NbMo$_3$S$_4$Se$_2$Te$_2$ (space group P3m1, trigonal)
functional: rVV10
lowest zone-center optical phonon frequency (negative if imaginary): 15.05 cm^-1

ordered Si$_{0.5}$Ge$_{0.125}$Sn$_{0.375}$ (space group Pmm2, orthorhombic), under 0.5 GPa
functional: GFN1-xTB (tight binding)
lowest zone-center optical phonon frequency (negative if imaginary): 33.98 cm^-1

Ru2PtCuAl4 (space group C222)
functional: MACE-MPA-0 (machine-learned potential)
lowest zone-center optical phonon frequency (negative if imaginary): 58.24 cm^-1

ZrAgGa$_2$ (space group P4/mmm, tetragonal)
functional: HSE06
lowest zone-center optical phonon frequency (negative if imaginary): 93.48 cm^-1

AgAlTe2 (space group R-3m)
functional: PET-OMat-S+D3(BJ) (machine-learned potential)
lowest zone-center optical phonon frequency (negative if imaginary): 33.58 cm^-1

B$_4$N$_2$PAs (space group P3m1, trigonal), under 12 GPa
functional: r2SCAN
lowest zone-center optical phonon frequency (negative if imaginary): 137.3 cm^-1

Rh$_3$IrAl$_4$ (space group P4/mmm, tetragonal)
functional: PBEsol
lowest zone-center optical phonon frequency (negative if imaginary): 85.38 cm^-1
ab-plane electron-phonon resistivity at 300 K: 4.909 μΩ·cm
phonon resistivity ρ$_{ph}$ parallel to c at T = 300 K: 5.344 μΩ·cm
electron-phonon coupling constant λ: 0.134
electronic MFP λ$_e$ (T = 300 K): 58.31 nm

Y$_3$Au$_2$In (space group P4/mmm, tetragonal), +2% biaxial (100) strain at constant perpendicular cell length
functional: PET-OMat-S (machine-learned potential)
lowest zone-center optical phonon frequency (negative if imaginary): 38.06 cm^-1